Within HSE06+rVV10 on r2SCAN+rVV10 geometries, one Mn atom on free-standing pristine monolayer h-BN, at 2% biaxial tension (remark: not checked against measurements) is found to have a penetration barrier through the sheet from the landing site of 6.26 eV.

one Mn atom on free-standing monolayer 1H-MoSe2 with two neighbouring empty Se columns was studied in HSE06+rVV10 on r2SCAN+rVV10 geometries (remark: not checked against measurements; the path didn't fully converge; a trap on the path costs more to leave; assumes that the spin changes freely; leaving the opening costs more), where its penetration barrier through the sheet from the landing site equals 0.31 eV.